Calculated properties

crystal & system & functional & remark & result \\
\hline
clean NiSi(010) (Pnma setting, b the shortest axis) & Cl atom (in Cl4W; bonded to W, and to Si of the surface) of reacted WCl5 (split into Cl4W (on Ni and Si) and Cl (on Si)), adsorbed at an areal density of 0.89/nm² & r²SCAN ΔSCF on r²SCAN+rVV10 geometries & its lab check passed, but had no case like this; the thin slab distorts; the surface is metastable, as it has a lower form; other products may be lower & binding energy of the Cl 2p3/2 photoemission line (zero at the Fermi level, calibrated using one measured line) 199.11 eV \\
MgO(100) (clean surface) & Cl atom (in Cl3Si; bonded to Si, and to Mg of the surface; Cl-Si 2.07 Å, Cl-surface Mg 2.68 Å) of the adsorbed product of the step Si2Cl6 → SiCl3* + SiCl3* (SiCl3 = trichlorosilyl), adsorbed at an areal density of 0.71/nm² & HSE06 ΔSCF on r²SCAN+rVV10 geometries & its lab check passed, but had no case like this; the product may have lower forms & BE(Cl 2p3/2) relative to E_vac of the surface prior to adsorption (single-line experimental calibration) 204.92 eV \\
clean amorphous Al2O3 & Cl atom (bonded to Si, and to Al of the surface) of intact adsorbed SiH2Cl2, adsorbed at an areal density of 0.90/nm² & r²SCAN ΔSCF on r²SCAN+rVV10 geometries & its lab check passed, but had no case like this; one small patch, and a learned potential made the glass; at best metastable, as a reacted form is lower & BE(Cl 2p3/2) relative to E_vac of the surface prior to adsorption (single-line experimental calibration) 206.82 eV \\
β-Si3N4(0001) (6.0 OH/nm², 6.0 NH/nm²) & Cl atom (bonded to Zr; accepting 2 H bonds from O; one of 4 alike) of intact adsorbed ZrCl4, adsorbed at an areal density of 0.67/nm² & HSE06 ΔSCF on r²SCAN+rVV10 geometries & its lab check passed, but had no case like this; the surface is metastable, as it has a lower form; a bond of the surface opens & BE(Cl 2p3/2) relative to E_vac of the surface prior to adsorption (single-line experimental calibration) 204.31 eV \\
hydroxylated m-HfO2(-111) with terminal and bridging OH coverages of 2.3 and 2.3 nm⁻² & Cl atom (bonded to Ga) of intact adsorbed GaCl3, adsorbed at an areal density of 0.76/nm² & PBEsol ΔSCF on r²SCAN+rVV10 geometries & its lab check passed, but had no case like this & BE(Cl 2p3/2) relative to E_vac of the surface prior to adsorption (single-line experimental calibration) 204.01 eV \\
clean rutile TiO2(110) & Cl atom (in Cl3Ti; bonded to Ti, and to Ti of the surface; one of 2 alike) of the adsorbed product of the step TiCl4 → TiCl3* + Cl*, adsorbed at an areal density of 0.87/nm² & PBEsol ΔSCF on r²SCAN+rVV10 geometries & its lab check passed, but had no case like this; the product may have lower forms & BE(Cl 2p3/2) relative to E_vac of the surface prior to adsorption (single-line experimental calibration) 204.04 eV \\
uncovered (111) face of platinum & Cl atom (bonded to 3 Pt of the surface) of adsorbed atomic Cl, adsorbed at an areal density of 0.94/nm² & RPBE ΔSCF on r²SCAN+rVV10 geometries & - & binding energy of the Cl 2p3/2 photoemission line (zero at the Fermi level, calibrated using one measured line) 198.58 eV \\
clean β-Ga2O3(010) slab & Cl atom (in Cl3Ti; bonded to Ti) of the adsorbed product of the step TiCl4 → TiCl3* + Cl*, adsorbed at an areal density of 0.73/nm² & PBEsol ΔSCF on r²SCAN+rVV10 geometries & its lab check passed, but had no case like this; the surface is metastable, as it has a lower form; the product may have lower forms & BE(Cl 2p3/2) relative to E_vac of the surface prior to adsorption (single-line experimental calibration) 204.99 eV \\
clean m-ZrO2(-111) & Cl atom (bonded to Cl, and to Zr of the surface) of intact adsorbed Cl2, adsorbed at an areal density of 0.75/nm² & PBEsol ΔSCF on r²SCAN+rVV10 geometries & its lab check passed, but had no case like this; at best metastable, as a reacted form is lower; less sure, as electrons probably drifted into a level that the hole pulls down & BE(Cl 2p3/2) relative to E_vac of the surface prior to adsorption (single-line experimental calibration) 206.05 eV \\
bare wurtzite ZnO(10-10) & Cl atom (bonded to 2 Zn of the surface; Cl-surface Zn 2.25 to 2.47 Å) of the adsorbed product of the step TiCl3* → TiCl2* + Cl* (earlier: TiCl4 dissociates at its bond to Cl), coverage 0.75 per nm² & r²SCAN ΔSCF on r²SCAN+rVV10 geometries & its lab check passed, but had no case like this; the product may have lower forms & BE(Cl 2p3/2) relative to E_vac of the surface prior to adsorption (single-line experimental calibration) 204.54 eV \\
α-cristobalite SiO2(101) slab with single (Q3) silanols at a coverage of 4.9 nm⁻² & Cl atom (in Cl3HOV; bonded to V; accepting 2 H bonds from O) of the adsorbed product of the step O-H* + VOCl3 → O-VCl3(OH)*, adsorbed at an areal density of 0.61/nm² & HSE06 ΔSCF on r²SCAN+rVV10 geometries & its lab check passed, but had no case like this; the product may have lower forms & BE(Cl 2p3/2) relative to E_vac of the surface prior to adsorption (single-line experimental calibration) 203.88 eV \\